Calculated properties

PBE predicts that a 2D sheet of yttrium sulfide (in the Y₂Se₃ lattice) has a computed band gap of 2.64 eV.

PBEsol gives K2ZrWO6 in P4/mmm a density of 5.646 g/cm³, a mean distance to the nearest neighbour of 2.130 Å, a lattice constant a of 4.025 Å, a lattice constant c of 8.157 Å and a mean distance from the Zr site to its 6 nearest neighbours of 2.079 Å.

PBE gives MnHg₃ in P4/mmm a volume of 21.4 Å³/atom.

r2SCAN+SOC predicts that double perovskite LiSr₂ReO₆ in Fm3̄m has a mean electron effective mass of 1.02 m_e.

PBE gives hcp Y in P63/mmc a density of states within about 0.2 eV of the Fermi level of 1.981 states/eV per atom.

PBE gives ScTiN₂ in Pmmn (uniaxial strain ε = +2% along [010]) a lattice constant a of 3.069 Å, a lattice constant b of 4.469 Å, a lattice constant c of 6.176 Å, a density of 4.737 g/cm³, a mean distance to the nearest neighbour of 2.148 Å and a shortest distance from Sc to its first shell of neighbours of 2.207 Å.

PBE predicts that zinc-blende germanium carbide (uniaxial strain ε = +1.2% along [111]) has a lowest optical phonon at the zone centre (negative if imaginary) of 630.4 cm⁻¹, a mean electronic relative permittivity of 8.203, a long-wavelength refractive index (mean over directions) of 2.864 and a birefringence (extraordinary less ordinary index) of 0.038.

MACE-MPA-0 (machine-learned potential) predicts that CoPt₂Ni in Pmm2 has a volume of 13.6 Å³/atom.